Simulation summary

PBEsol predicts that randomly placed Ti atoms on W sites in WC (P-6m2) (11.8 per 100 lattice sites, or 24% of the W sites) has a minimum Ti–Ti nearest-neighbor distance of 2.75 angstrom, a shortest Ti–W distance of 2.77 angstrom, a shortest Ti–C distance of 2.14 angstrom, a minimum W–W nearest-neighbor distance of 2.80 angstrom, a shortest W–C distance of 2.13 angstrom and a minimum C–C nearest-neighbor distance of 2.69 angstrom.